First-principles data

1. Rh₈Pd (100) surface (#139), d_slab = 8.0 Å: HSE06 average DOS within approximately ±0.2 eV of the Fermi level 0.901 states/eV per atom
2. WTiSi₂C₄ (112̄0) surface (#156), d_slab = 7.9 Å: HSE12s average DOS within approximately ±0.2 eV of the Fermi level 0.227 states/eV per atom
3. Mn₂Ni₄Zn₃ (001) surface (#12), d_slab = 14.7 Å: HISS calculated energy gap 0.00 eV
4. MgTl₂Cl₄ (010) surface (#12), d_slab = 9.5 Å: r²SCAN ionisation energy 6.82 eV
5. Co₂PdAu₆ (#12): HSE06 magnetic moment 0.47 μB per atom
6. Y₇Rh₃ (#186), neutral interstitial oxygen atom, 40-atom supercell, Y-rich conditions: rMS-RPBEl (remark: doubtful: it includes the strain energy of another functional's geometry) E_form -4.89 eV
7. Co₂Ni₂IrAl₅ (#12): MACE-MPA-0 (machine-learned potential) polycrystalline transverse sound velocity 3.320 km/s, elastic Debye temperature θD 478.8 K
8. VMn3Te8, Ga substituting for Mn in a sheet, 1 in 9: BEEF-vdW (remark: doubtful: it includes the strain energy of another functional's geometry) substitution energy E_sub 0.58 eV
9. WMoGe4 (P4/mmm), (110) surface, 4.7 Å film: r²SCAN+SOC vacuum work function 4.62 eV
10. HfAt4 (P-1), neutral At vacancy (2-fold site), 30-atom cell: r²SCAN+D3(BJ) average outward displacement of the defect's nearest neighbors 0.384 Å, largest displacement of a host atom 0.553 Å
11. PuOI (#129), 2D sheet, 1 layer thick: rev-vdW-DF2 (remark: doubtful) average DOS within approximately ±0.2 eV of the Fermi level 2.054 states/eV per atom, spin polarisation of the electronic states near the Fermi level 100 %
12. FeCo₂Ni (#123), substitutional gallium impurity at the iron site, on 1 of 8 sublattice sites: BEEF-vdW (remark: doubtful: it includes the strain energy of another functional's geometry) substitution energy E_sub -0.31 eV
13. ZnTeMoO₆ (#18): r²SCAN+D3(BJ) calculated energy gap 3.29 eV
14. Mg₂CdZn₂Se₅ (#1), neutral zinc-on-selenium antisite (next to 1 Cd and 3 Mg), 30-site supercell: HSE06 calculated largest Eg near the Fermi energy 0.951 eV, calculated gap between the highest occupied and lowest unoccupied levels 0.000 eV, maximum site-projected spin moment 0.271 Bohr magnetons
15. Mn2Pd6Ag (C2/m): WC (remark: not the ground state) magnetic moment 1.05 μB per atom
16. Pd3PtSe8 (R-3): MACE-MPA-0 (machine-learned potential) shear modulus (VRH average) 25.24 GPa, aggregate Young's modulus Y (VRH) 67.81 GPa, alloy formation enthalpy from the Pbca parent compounds PdSe₂ and PtSe₂ -2.916 meV per atom, polycrystalline Poisson's ratio ν (Hill average) 0.344, polycrystalline longitudinal sound velocity 3.679 km/s, polycrystalline transverse sound velocity 1.796 km/s